| crystal | space group | case | method | remark | result |
|---|---|---|---|---|---|
| monoclinic Ga2O3 | - | nearest-neighbor Sn_Ga–Zn_Ga pair, net charge +1, spin state S = 1/2, lattice sites: Ga (4 × O, d_avg = 1.84 Å) and Ga (6 × O, d_avg = 2.00 Å), symmetry ~Cs | HSE06 | - | net unpaired spin on all gallium atoms combined -0.02 electrons; net unpaired spin on all oxygen atoms combined 1.00 electrons; net unpaired spin on all tin atoms combined 0.00 electrons; net unpaired spin on all zinc atoms combined 0.02 electrons |
| wurtzite GaN | P63mc | nearest-neighbor Mn_Ga–V_Ga pair, Q = 0, S = 5/2, point group ~Cs | r2SCAN on HSE06 geometries | may be spin-contaminated | net unpaired spin on all gallium atoms combined 0.09 electrons; net unpaired spin on all manganese atoms combined 2.96 electrons; net unpaired spin on all nitrogen atoms combined 1.95 electrons |
| 3C-GaP | - | nearest-neighbor Si_Ga–Si_Ga pair, charge state +1, total spin 1/2, approximate point group C2v | DD-PBE0 on HSE06 geometries | - | net unpaired spin on all gallium atoms combined 0.25 electrons; net unpaired spin on all phosphorus atoms combined 0.43 electrons; net unpaired spin on all silicon atoms combined 0.32 electrons |